transition-state theory on RPBE//r²SCAN+rVV10 gives the etch step (*O)2SiF2 + HF(g) → (*O)SiF3 + *OH (HF breaking the Si-O back bond, with a neighbouring group of the surface as the proton's relay; once the site has reacted with 1 HF) on a-SiO₂ (1.4 free OH nm⁻²) (at the Si that starts bonded to F at 1.58, F at 1.58, O at 1.59 and O at 1.60 Å, whose 1.60 Å bond breaks, 1.45 nm² cell) (remark: r2SCAN+rVV10 missed its lab check on barriers; one patch of a glass that a learned potential made; one site of one small amorphous model; other bonds change too; the surface is metastable, as it has a lower form) a log₁₀[r(1 Torr, 25 °C)/s⁻¹] for reaction from the gas phase (r per free site) of -16.9, a log₁₀[r(1 Torr, 250 °C)/s⁻¹] for reaction from the gas phase (r per free site) of -8.3, a log₁₀[r(1 Torr, 600 °C)/s⁻¹] for reaction from the gas phase (r per free site) of -3.6 and a common logarithm of the rate coefficient in s⁻¹ for crossing the barrier from the adsorbed state at 25 °C of -9.9. transition-state theory on r²SCAN+rVV10 gives the etch step Cl2(g) → Cl (on a further Si) + Cl (on its neighbour Si), with the surface's Si-Si and Si-Si and Si-H parted (the first reaction of Cl2 near the Si-Si back bond of (*Si)3SiH) on (111) surface of silicon with one H atop every top-layer Si atom (1.15 nm² cell) (remark: this method missed its lab check on barriers; another bond may react more easily) a log10 of the rate of passing over the activation barrier in s⁻¹ per available site, gas reactant at 1 Torr, 25 °C of -4.0, a log10 of the rate of passing over the activation barrier in s⁻¹ per available site, gas reactant at 1 Torr, 250 °C of -1.2, a log10 of the rate of passing over the activation barrier in s⁻¹ per available site, gas reactant at 1 Torr, 600 °C of 0.3, a log10 of the unimolecular rate constant in s⁻¹ at 25 °C, adsorbed state to transition state of 2.6 and a log10 of the unimolecular rate constant in s⁻¹ at 250 °C, adsorbed state to transition state of 6.7.